Simulation summary

Crystal; System; Method; Remark; Smallest-magnitude principal value of the ¹⁷⁷Hf hyperfine tensor [MHz]; ¹⁷⁷Hf A-tensor eigenvalue of intermediate magnitude [MHz]; Hafnium-177 hyperfine interaction tensor eigenvalue farthest from zero [MHz]
monoclinic hafnium oxide; Cd replacing Hf, charge -1, spin 1/2, about C1 symmetry, nucleus: Hf with 7 O at 2.08 to 2.16 Å, 2.08 Å from the atom with the most spin; HSE06 hybrid DFT; "this charge is never the stable one; the isotropic part lacks core polarization"; -20.9; -22.5; -22.7